r²SCAN+rVV10 gives the band of the Si-O stretch of OH bonded to Si (mixed with the bend of OH bonded to Si; motion of the slab's own bonds; 10 modes per cell) at the reacting site before the step O-H* + RuCpEt(CO)2 → O-Ru(C5H5)(CO)2* + C2H6 on α-cristobalite SiO2(101) with 4.9 single silanols per nm² (1.6 nm² cell) (remark: not checked against measurements) an IR band intensity per simulation cell (electric field along the surface normal) of 840 km/mol.